Calculated properties

Formula	Case	Functional	Remark	Result
free-standing (100) slab of antipolar orthorhombic (Pbca) Hf0.5Zr0.5O2 with 6 cation layers	hkl in the 10.0 × 5.2 × 5.1 Å setting, alternating-plane Hf/Zr ordering, each face carrying 1 × (3 O → 2 N) in a 27 Å² surface cell	r2SCAN+rVV10	the same calculation in HSE06 missed its lab check; the k-mesh can miss a band edge	bulk-referenced ionization potential on the side with the higher vacuum level 7.50 eV; ionization energy from the bulk VBM at the surface with the lower vacuum level 6.15 eV
a free-standing (101) film of 8 cation layers cut from polar orthorhombic (Pca21) HfO2	polar axis c, with 1 × (O added as a peroxide) on each face per 36 Å² cell	r2SCAN+rVV10	the same calculation in HSE06 missed its lab check; it may have no barrier to the lower form; only metastable; the k-mesh can miss a band edge	bulk-referenced IP on the positive side of the polarization 6.14 eV
free-standing (001) slab of antipolar orthorhombic (Pbca) ZrO2 with 6 cation layers	indexed using lattice parameters 10.1, 5.3 and 5.1 Å, nothing adsorbed, 2 La-for-Zr substitution(s) with 1 O vacancy per 53 Å² cell, dopants at the film center	one-shot HSE06 on r2SCAN+rVV10 orbitals and geometries	not checked against measurements; the doped film is only metastable; the k-mesh can miss a band edge	ionisation energy I measured to the upper of the slab's two vacuum levels 7.79 eV; E_vac − E_VBM at the surface with the lower E_vac 7.30 eV; EA (higher-vacuum-level surface) 2.97 eV; electron affinity relative to the lower of the film's two vacuum levels 2.49 eV; computed Eg (counting any surface states) 4.82 eV
freestanding Hf0.5Zr0.5O2 membrane with (-111) faces and 6 cation layers, derived from the monoclinic P21/c polymorph	Hf/Zr alternating plane by plane, clean surfaces, 1 substitutional Ba at Hf sites with 1 O vacancy in a 44 Å² lateral cell, dopants in the surface cation layer	r2SCAN+rVV10	not checked against measurements; the k-mesh can miss a band edge	vacuum level on the side nearer the dopants minus the valence band edge energy 4.99 eV; ionisation potential of the surface furthest from the dopants 6.84 eV; depth of the conduction band minimum below the vacuum level of the face near the dopants 1.06 eV; depth of the conduction band minimum below the vacuum level of the far face 2.90 eV; computed Eg (counting any surface states) 3.94 eV
a free-standing (-111) film of 6 cation layers cut from monoclinic (P21/c) Hf0.5Zr0.5O2	Hf and Zr in alternate planes, bare, doped with 1 Ta for Hf and 1 N for O per 44 Å² cell, dopants in the middle layers	r2SCAN+rVV10	not checked against measurements; the k-mesh can miss a band edge	ionisation energy I measured to the upper of the slab's two vacuum levels 6.87 eV; E_vac − E_VBM at the surface with the lower E_vac 6.71 eV; EA (higher-vacuum-level surface) 3.12 eV; electron affinity relative to the lower of the film's two vacuum levels 2.96 eV; computed Eg (counting any surface states) 3.76 eV
a free-standing (001) film of 6 cation layers cut from monoclinic (P21/c) ZrO2	2×1 cell, bare, doped with 1 Si for Zr per 54 Å² cell, dopants in the middle layers	r2SCAN+rVV10	not checked against measurements; the doped film is only metastable; the k-mesh can miss a band edge	ionization energy averaged over both surfaces 8.14 eV; Eea averaged over the two sides 3.87 eV; computed Eg (counting any surface states) 4.28 eV
freestanding HfO2 membrane with (001) faces and 6 cation layers, derived from the monoclinic P21/c polymorph	p(2×1), clean surfaces, 2 In on Hf sites plus 1 O vacancy per 53 Å², dopants one cation layer below the surface	r2SCAN+rVV10	not checked against measurements; the k-mesh can miss a band edge	vacuum level on the side nearer the dopants minus the valence band edge energy 7.38 eV; ionisation potential of the surface furthest from the dopants 7.01 eV; depth of the conduction band minimum below the vacuum level of the face near the dopants 4.40 eV; depth of the conduction band minimum below the vacuum level of the far face 4.03 eV; computed Eg (counting any surface states) 2.99 eV
unsupported (101) nanosheet comprising 6 cationic layers of t-Hf0.5Zr0.5O2 (P42/nmc)	indexed on a 3.6 × 3.6 × 5.2 Å cell, Hf and Zr in alternate planes, bare, 2 Sm for Hf and 1 O vacancy per 45 Å² cell, dopants in the outermost cation layer	r2SCAN+rVV10	not checked against measurements; the doped film is only metastable; the k-mesh can miss a band edge; 4f levels left out	vacuum level on the side nearer the dopants minus the valence band edge energy 6.90 eV; ionisation potential of the surface furthest from the dopants 7.12 eV; depth of the conduction band minimum below the vacuum level of the face near the dopants 2.55 eV; depth of the conduction band minimum below the vacuum level of the far face 2.77 eV; computed Eg (counting any surface states) 4.35 eV